Calculated properties

We ran PBEsol on HSE06 geometries on S(O)-Nb(Hf) in monoclinic hafnium oxide (charge 0, spin 1/2, on the O site with 3 Hf at a mean 2.08 Å, about C1 symmetry, nucleus: O with 2 Hf at 2.07 to 2.08 Å and 1 Nb at 2.09 Å, 2.09 Å from the atom with the most spin) and found that its a_iso(¹⁷O) is 2.94 MHz, its anisotropic part b of the ¹⁷O hyperfine interaction (A∥ = a_iso + 2b) is -3.91 MHz and its local spin population from Voronoi analysis is 0.042 electrons.